First-principles data

CuPt-ordered In0.5Ga0.5Sb, (11-20) facet, 11.2 Å thick / GGA-PBE / electron affinity 3.97 eV
zinc-blende GaSb [F-43m], (110) surface, 13.0 Å film / GGA-PBEsol / electron affinity 4.12 eV [measured: electron affinity = 4.06 eV (single crystal, (110) face, photoelectric threshold minus gap)]
ordered Ge0.5Si0.5O2 [#20], (110) facet, 15.0 Å thick / GGA-PBEsol / electron affinity 4.34 eV
GeSSe [#156], two-dimensional structure, 2-layer / r2SCAN+D3(BJ) (remark: doubtful) / electron affinity 6.09 eV
corundum-type indium oxide [#167], (0001) facet, 4.9 Å thick / HSE06@PBE / electron affinity 4.28 eV [measured: In2O3 (Ia-3): electron affinity = 4.5 eV]
Cd2SnO4, (010) film, about 10 Å thick, with Ge for the outermost Cd / GGA-PBE / electron affinity 4.67 eV
rock-salt cesium fluoride, (110) facet, 12.8 Å thick / RPBE / electron affinity 0.86 eV
15R-zinc sulfide, (11-20) facet, 7.7 Å thick / DFT-LDA / electron affinity 3.82 eV [measured: ZnS (phase not stated): electron affinity = 3.8 eV]